Calculated properties

Crystal & Case & Functional & Remark & C_Q (e²qQ/h) of ²H [MHz] & Electric-field-gradient (EFG) asymmetry η \\
\hline
a-InGaZnO$_4$ obtained at a quenching rate of 3 K ps⁻¹ & H atom (neighbours In at 1.73 Å (which has 4 O); nearest O at 2.50 and 2.82 Å) at an O vacancy holding two H (charge 0; as two H on metals; the missing O was bonded to 1 In, 1 Ga and 1 Zn; nearest metals Zn at 2.1 Å, In at 2.1 Å, Zn at 2.7 Å, Ga at 3.0 Å and Ga at 3.1 Å) & LAK on r2SCAN geometries & such values missed their lab check, which had only other elements; a learned potential made the glass & 0.062 & 0.02 \\